According to RPBE ΔSCF on r2SCAN+rVV10 geometries, a surface Ru atom (bonded to 6 Al and 4 Ru, and to N and O of the adsorbate; level with the adsorbate-free surface's top heavy atom) beside reacted NO (split into N (on Al and Ru) and O (on Al and Ru)) on clean RuAl(110) (coverage = 1.00/nm2) (remark: its lab check passed, but had no case like this; other products may be lower) has a core-level Ru 3d5/2 binding-energy shift (relative to the substrate's own line) of 0.68 eV.